Crystal & System & Functional & Remark & Result \\
\hline
α-cristobalite SiO2(101) with single silanols (one OH per surface Si) at 4.9 per nm² & reaction O-Zr(C5H5)(NMe2)2* + H2O + H2O → O-Zr(C5H5)(NMe2)(OH)* + HNMe2 + H2O (co-reactant's ligand exchange; following O-H* + ZrCp(NMe2)3 → O-Zr(C5H5)(NMe2)2* + HNMe2; the grafted Zr is bonded to one O of the surface), lateral cell area of 1.63 nm² & ωB97M-V//r2SCAN+rVV10 with a CCSD(T) cluster correction & not checked against measurements & E_ads of both co-adsorbed molecules before reaction (negative if bound) -1.22 eV; E(separated products) − E(separated reactants) -0.39 eV; E_rxn with the gaseous product still adsorbed, relative to the separated reactants -1.49 eV; total desorption energy of the two gaseous products 1.09 eV \\
β-Si3N4(0001) bearing 6.0 NH2 groups and 6.0 NH groups per nm² & reaction N-Hf(NEtMe)3* + NH3 + NH3 → N-Hf(NH2)(NEtMe)2* + HNEtMe + NH3 (co-reactant's ligand exchange; following N-H* + Hf(NEtMe)4 → N-Hf(NEtMe)3* + HNEtMe; the grafted Hf is bonded to one NH and one NH2 of the surface), lateral cell area of 1.50 nm² & RPBE//r2SCAN+rVV10 & not checked against measurements & E_ads of both co-adsorbed molecules before reaction (negative if bound) -0.33 eV; E(separated products) − E(separated reactants) -0.71 eV; reaction energy from separated reactants to separated products, best site found -0.57 eV; E_rxn with the gaseous product still adsorbed, relative to the separated reactants 0.11 eV; total desorption energy of the two gaseous products -0.82 eV \\